| formula | case | functional | remark | result |
|---|---|---|---|---|
| gaseous BClBr | name: bromochloroboron | binary-encounter-Bethe (BEB) theory on G0W0 levels//ωB97X-D3(BJ) | not checked against measurements | electron energy at the peak of the ionization cross section 64 eV |
| P_Si defect near the polar-face SiO2/4H-SiC interface | 4H-SiC(0001) Si-face/SiO2, interface no. 1, 0.8 Å on the semiconductor side | TASK | one site in one model; the same calculation in HSE06 missed its lab check | transition level above valence band of 4H-SiC (+1/-1) 2.58 eV |
| gaseous Cu(hfac)(vtms) | name: (hexafluoroacetylacetonato)(vinyltrimethylsilane)copper | binary-encounter-Bethe (BEB) theory on Hartree-Fock orbitals with an ωB97M-V threshold | not checked against measurements; its ionization threshold is unsure | total electron-impact ionization cross section at 10 eV 0.0802 Å² |
| Bi diffusion along the Σ11 (113)[1-10] symmetric tilt grain boundary in fcc Ir | - | RPBE | the same calculation in r2SCAN missed its lab check | segregation energy from its most stable site in bulk Ir (negative if bound) -1.00 eV |